Q: What does LAK ΔSCF on r2SCAN geometries give for an O atom (neighbours Ga at 1.92 Å (which has 4 O), Zn at 1.97 Å (4 O), In at 2.13 Å (5 O), Zn at 2.25 Å (5 O); 2.48 Å from the defect) at an O vacancy (charge 0; the missing O was bonded to 3 In and 1 Ga; nearest metals Ga at 1.8 Å, In at 2.0 Å, In at 2.3 Å, In at 2.6 Å and Ga at 3.6 Å) in InGaZnO₄ (amorphous) (remark: not checked against measurements; a learned potential made the glass; it may ionize in a larger cell)?
A: The ΔBE(O 1s) relative to the O mean in the defect-free film is 0.18 eV.

Q: What does rev-vdW-DF2 give for CF₄ on the (0001) surface of cobalt?
A: The max. F-C bond length (adsorbate) is 1.34 Å.

Q: What does CCSD(T)//ωB97X-D3(BJ) give for the gas-phase dissociative ionization e⁻ + SnMe3 → SnMe2 + CH3⁺ + 2 e⁻ (remark: not checked against measurements)?
A: The thermochemical threshold at 0 K is 11.44 eV.

Q: What does HSE06-D3(BJ)//r2SCAN+rVV10 give for the reaction AlCl3* → Al vacancy + AlCl3(g) at a top Al atom (originally bonded to 5 F) on amorphous AlF3 (1.39 nm² cell) (remark: not checked against measurements; a state may be metastable; one site of one small amorphous model)?
A: The E_des of the etch product is 3.09 eV.

Task: estimate the scalar-relativistic r2SCAN result for a free pair of neutral lithium and oxygen atoms (lowest-energy state found, separate α and β spatial orbitals).
Answer: ⟨S²⟩ at 0.05 Å 0.75, ⟨S²⟩ at 0.07 Å 0.75, ⟨S²⟩ at 0.1 Å 0.75, ⟨S²⟩ at 0.125 Å 0.75, ⟨S²⟩ at 0.15 Å 0.75 and ⟨S²⟩ at 0.2 Å 0.75

Task: estimate the B2GP-PLYP-D3(BJ)//ωB97X-D3(BJ) result for the gas-phase dissociative ionization e⁻ + InMePh → InMe⁺ + Ph + 2 e⁻ (remark: not checked against measurements).
Answer: thermochemical threshold at 0 K 8.90 eV

Q: What does r2SCAN ΔSCF on r2SCAN+rVV10 geometries give for a C atom (bonded to 3 H and Al; one of 2 alike) of intact adsorbed AlMe2Cl on hydroxylated MgO(111) surface with 13.1 bridging OH groups per nm² (adsorbed at an areal density of 1.09/nm²) (remark: its lab check passed, but had no case like this)?
A: The C 1s binding energy (referenced to the vacuum level of the adsorbate-free surface, calibrated to one measured line) is 286.54 eV.

Task: estimate the rev-vdW-DF2//r2SCAN+rVV10 result for the removal of one surface atom as H2O(g) on restructured a-SiO₂ with OH groups after adsorption of 2.8 HF molecules per nm² (periodic surface cell, 1.45 nm² in area) (remark: not checked against measurements; a rebuilt layer, which a real surface needn't reach; an upper bound; one patch of a glass that a learned potential made).
Answer: ΔE_removal at the most favorable site found, with any ligands drawn from the surface 0.48 eV

Task: estimate the r2SCAN+rVV10 result for the reaction O-H* + WF6 → O-WF5* + HF (first ligand exchange) on hydroxylated monoclinic ZrO2(-111), with 4.5 bridging OH per nm² (simulation box cross-sectional area: 1.33 nm2).
Answer: vacuum-aligned highest occupied eigenvalue of the initial slab -6.52 eV and E_LUMO − E_vac of the slab before reaction -2.10 eV

Q: What does RPBE ΔSCF on r2SCAN+rVV10 geometries give for an O atom (bonded to C, and to Cu of the surface) of intact adsorbed EtCOOH on bare (111)-oriented copper surface (adsorbed at an areal density of 1.14/nm²) (remark: not checked against measurements)?
A: The core-level O 1s binding-energy shift (relative to O bonded to C in gaseous EtCOOH, after adding the adsorbate-free surface's work function) is -1.24 eV.

Task: estimate the GGA-PBEsol result for monolayer MoTe₂ with an adsorbed Cu_2 cluster (unreacted with the surface) (remark: the same calculation in r2SCAN+rVV10 missed its lab check).
Answer: energy of the heaped or upright form less the flat-lying form 0.14 eV

Task: estimate the B2GP-PLYP-D3(BJ)//ωB97X-D3(BJ) result for the gas-phase dissociative ionization e⁻ + InF3(py) → InF2(py) + F⁺ + 2 e⁻ (py: pyridine) (remark: not checked against measurements).
Answer: thermochemical threshold at 0 K 22.17 eV